DFT results

Q: What does r2SCAN+rVV10 give for the Mössbauer hyperfine parameters of 119Sn in ordered Sn₀.₇₅Ge₀.₂₅Se (Pmn2₁, no. 31)?
A: The site-averaged isomer shift δ_IS (CaSnO₃ or SnO₂ reference) is 3.66 mm/s.

Q: What does r2SCAN+rVV10 give for Fr4KBr5 (I4/m)?
A: The closest K–Br contact distance is 3.33 angstrom and the closest Fr–Br contact distance is 3.59 angstrom.